Compound  System  Functional  Remark  Segregation energy from layer 6 to layer 4, negative if favorable [eV]
GaN (0001) face covered with adsorbed hydrogen  neutral As atom on N's site, 3/4 ML H, 1.05 nm² supercell  r2SCAN+rVV10  this method missed its lab check; includes a rearrangement of the surface  -0.35